{"compound": "Cs2AgSbBr6", "space_group": "P4/mmm", "system": "P4/mmm order with 67% unlike pairs", "method": "PET-MAD-S 1.6 (machine-learned potential)", "average volume per atom [A^3/atom]": 35.6}